First-principles data

When a sheet of ordered InSe0.5S0.5 (P3m1) (3 layers) is calculated with WC, the calculated energy band gap is 0.84 eV.

We ran GGA-PBE on the (11-20) surface of InAlNSb (R3m) (3.9 Å film) and found that its specific surface energy is 0.21 J m⁻².

We ran GGA-PBEsol on α-SnO and found that its electronic DOS in a window of about ±0.4 eV centered on the Fermi energy is 0.047 states/eV per atom.

When ordered NbAs0.5P0.5(100) surface (Imm2) (8.4 Å film) is calculated with DFT-LDA, the electronic DOS in a window of about ±0.2 eV centered on the Fermi energy is 0.695 states/eV per atom.

When bromine substituting for tellurium (site 1 of 3) in ordered MoSe0.5Te1.5 (Pmm2) (1 in 12) is calculated with DFT-LDA, the calculated E_LUMO − E_HOMO is 0.000 eV.

We ran r2SCAN meta-GGA on Se substituting for I in a sheet of ZnI2 (1 in 24) and found that its VBM depth below vacuum is 6.30 eV.

When ZrMoN2(11-20) surface (P-6m2) (8.9 Å film) is calculated with GGA-PBEsol, the mean nearest-neighbour distance is 2.100 Å, the distance between the top and bottom atomic planes of the slab is 7.591 Å and the smallest interatomic separation is 2.020 Å.

When ordered LiI0.75Cl0.25 (Pm-3m) is calculated with GGA-PBEsol (remark: doubtful: the cell and its end members may not have kept one structure), the mixing enthalpy with respect to Fm-3m LiCl and Fm-3m LiI is 52.59 meV per atom.